We ran PBE+D3 on rock-salt FeO (remark: in its own antiferromagnetic order) and found that its total magnetic moment per atom is 0.00 μB per atom.